Formula; Space group; Method; Energy separation between the two highest valence bands [eV]
MgSbSe2Br; C2/m, #12; r2SCAN+rVV10; 0.08
C24H20Cd2Cl2N12O2; P-1, #2; r2SCAN+rVV10; 0.09
AcAgOSe; P4/nmm; DFT-r2SCAN; 0.00
C10H10O4; P2_1/c, #14; r2SCAN+rVV10; 0.05
Fr2LiAl3F12; R-3m; DFT-r2SCAN; 0.00
TlCa2AcTe4; P2/m, #10; r2SCAN+rVV10; 0.71
NaAlF4; P21/c; DFT-r2SCAN; 0.06
CuMg2GaSe4; I-42m; DFT-r2SCAN; 0.01